Crystal & Space group & System & Theory & Remark & Result & experiment \\
\hline
orthorhombic CuGdSi$_{2}$ & Cmcm, no. 63 & - & r²SCAN & - & ρ$_{calc}$ 6.75 g/cm3; energy above the convex hull of competing phases 21 meV per atom; atomization energy per atom 4.93 eV/atom; N(E$_{F}$) 0.23 per eV per atom & - \\
MnCo5Ga2 & I4/mmm & - & r²SCAN & - & color coordinate difference a* − b* -6.6 & - \\
Hf2NiGe & P21/m & - & r²SCAN & - & photon-energy span of the hyperbolic band 0.00 eV; chroma C* 8; color coordinate L* 73; colour coordinate a* 5; b* component in CIE L*a*b* color space 7; minimum ħω_p over polarizations 2.92 eV & - \\
(110) orthorhombic Al$_{5}$Sb$_{3}$Te$_{3}$ surface & Pmm2, no. 25 & - & r2SCAN+rVV10 & - & surface energy 0.69 J m-2 & - \\
tetragonal CuZr$_{4}$Ge & I422, no. 97 & - & r²SCAN & - & bulk modulus B 117 GPa & - \\
orthorhombic AuSc$_{3}$O & Imma, no. 74 & temperature: 300 & r2SCAN+rVV10 & without scattering by electrons; metallic, and in good metals electrons carry most of the heat; the lattice part leaves out scattering by electrons, so may be too high & largest eigenvalue of κ$_{lat}$ (r2SCAN, phonon BTE, T = 300 K) 6.08 W/(m K); isotope-pure κ$_{ph}$ at T = 300 K, averaged over directions (BTE, r2SCAN) 5.70 W/(m K); aa component of the lattice thermal conductivity tensor at 300 K (BTE with r2SCAN force constants) 6.08 W/(m K); lattice thermal cond. κ$_{latt}$ ∥ b (T = 300 K, r2SCAN, Boltzmann eq.) 5.18 W/(m K); κ$_{L}$ along c at 300 K (r2SCAN-BTE) 5.83 W/(m K) & - \\
(331) cubic Mo$_{3}$V surface & Fm$\bar{3}$m, no. 225 & - & r²SCAN & - & E$_{vac}$ − E$_{F}$ 4.28 eV & - \\
Zn2GaO2N & Cmc21 & - & r2SCAN with independent particles and HSE06's gap, at long wavelengths & - & long-wavelength birefringence in the independent-particle approximation 0.021; independent-particle refractive index in the long-wavelength limit 2.04 & - \\
hcp Gd & P63/mmc & - & r²SCAN & - & net spin moment 7.93 μB/atom & saturation moment per atom 7.55 μB (magnetization) \\
cubic perovskite SrCrO3 & Pm-3m & - & r²SCAN & - & G 114 GPa; modulus of elasticity in tension 286 GPa & - \\
monoclinic In$_{2}$Mn$_{3}$Cl$_{8}$ & C2/m, no. 12 & - & r²SCAN & - & ρ$_{calc}$ 3.08 g/cm3; energy above the convex hull of competing phases 21 meV per atom; atomization energy per atom 3.32 eV/atom & - \\
Sc5Ti3N8 & R-3m & - & isotropic Eliashberg theory in r2SCAN & - & T$_{c}$ (isotropic Migdal–Eliashberg) 0.6 K & - \\